Within HSE, Ti₈CdPb₇O₂₄ (Pm-3m) is found to have a formation energy per atom of -2.3 eV/atom.
Within r2SCAN+rVV10, Ca₂SiO₄ (Imma) is found to have a magnetic moment per atom of 0.0 μB/atom.
Within r²SCAN, Y2CoAl4Ge2 (I4/mmm) is found to have a bulk modulus B_0 of 99 GPa.
HgSb₂O₆ (P-31m) was studied in r²SCAN, where its volumetric mass density equals 7.50 g cm⁻³ and its cohesion energy equals 3.79 eV/atom.
Within r2SCAN+rVV10, the LN-type SnZnO₃ (0001) surface (remark: may be polar) is found to have a surface energy of 1.8 J/m2.
Ba₃Ge₅ (Cmcm) was studied in r²SCAN, where its average energy of a set of vacancies equals 0.91 eV.
HgZnSn2As4 (I-4) was studied in r2SCAN+rVV10, where its magnetic moment per atom equals 0.0 μB/atom.
Within HSE, Mn3Nb6O11 (P-3m1) is found to have a max. atomic moment of 4.21 μB, a spontaneous magnetization of 0.00 T and a min(E_non-FM) − E_FM of -35 meV per magnetic atom.
CuBa₂O₄ (I4/mmm) was studied in r2SCAN+rVV10, where its formation energy per atom equals -2.0 eV/atom.
Within r²SCAN, Ir₂Tc (Cmcm) is found to have a bulk modulus B_0 of 371 GPa.
the antiperovskite Co₃MgC (100) surface (Pm-3m) was studied in r²SCAN (remark: on the MgCo side of (100), with the saddle 0.20 eV below the gas), where its ΔE‡_diss from NH₃(g) (r²SCAN) equals 0.00 eV.
ScGaO3 (P63cm) was studied in r²SCAN, where its mean atomic volume equals 11 Å^3/atom.